DFT results

orthorhombic SrCd2Sb2(001) surface (Pnma, #62) by r²SCAN+rVV10 -> VBM depth below vacuum 4.58 eV
hexagonal W3MoTe8 (P63/mmc, #194), start: r²SCAN, carriers: electrons by G0W0@r²SCAN, with spin-orbit coupling where it matters, at 300 K -> conduction-band density of states mass from G₀W₀ 1.73 m₀
trigonal InGaP2 (P3m1, #156) by an optimally tuned hybrid with spin-orbit coupling -> calculated E_gap 1.40 eV; vs expt.: InGaP2 (phase not stated): band gap 1.8 eV
hexagonal InSnBi(0001) surface (P63/mmc, #194) by r²SCAN+rVV10 -> electron work function 4.06 eV